Crystal  Symmetry  System  Functional  Result
ordered Al0.75In0.25P0.75Sb0.25  Pmm2  -  hybrid DFT (HSE06)  computed VBM–CBM gap 1.41 eV
Ga2AlP3  I-4m2  (001) in-plane biaxial strain of -0.75%  DFT (r2SCAN)  strain energy 1.187 meV/atom; average in-plane normal stress (+ tensile, − compressive) -1.167 GPa
In2AlGa3P6  P1  -  DFT (r2SCAN)  formation energy -0.50 eV/atom
CsRbAl2S4  C2  -3% uniaxial strain along [010], other dimensions held  MACE-MPA-0 (machine-learned potential)  strain energy 1.792 meV/atom; stress along the uniaxial loading direction (positive for tension) -0.640 GPa
Ti5AgAl4  P4/mmm  -  hybrid DFT (HSE06)  computed VBM–CBM gap 0.00 eV
ZrNbRu2  P4/mmm  -  DFT-PBEsol  formation energy -0.39 eV/atom
PNO2F6  Cmmm  at a pressure of 1.5 GPa  rVV10  atomic volume 11.1 Å³/atom
Ti2VC3  P-3m1  -  DFT-PBEsol  bulk elastic modulus 288 GPa